| formula | system | functional | remark | highest filled level relative to the polar Pca21 film's (aligned at the anions) [eV] | lowest empty level relative to the polar Pca21 film's (aligned at the anions) [eV] |
|---|---|---|---|---|---|
| antipolar orthorhombic (Pbca) ZrO2 doped with 3.12 cat.% Zn, charge-compensated by oxygen vacancies on 1.56% of the O sites | clamped to the polar phase's (001) plane at +2% biaxial strain, in its own lowest orientation, one quasi-random Zr31ZnO63 cell | HSE06 on r²SCAN+rVV10 geometries | not checked against measurements | -0.13 | 0.00 |